Computed values

Q: What does r2SCAN+rVV10 give for a free-standing (111) film of 2 cation layers cut from polar orthorhombic (Pca21) HfO2 (polar axis c, bare) (remark: not checked against measurements)?
A: The mean bond length in cation layer 1 (counted from the polarization's positive face) is 2.107 Å and the mean bond length in cation layer 2 (counted from the polarization's positive face) is 2.103 Å.

Q: What does r2SCAN+rVV10 give for an M-phase (P21/c) ZrO2 (-101) film with 8 layers of metal ions and vacuum on both sides (with 4 H2O taken up on each face per 35 Å² cell) (remark: not checked against measurements)?
A: The mean bond length in cation layer 1 (counted from the surface, mean of both faces) is 2.146 Å, the mean bond length in cation layer 2 (counted from the surface, mean of both faces) is 2.145 Å, the mean bond length in cation layer 3 (counted from the surface, mean of both faces) is 2.143 Å and the mean bond length in cation layer 4 (counted from the surface, mean of both faces) is 2.143 Å.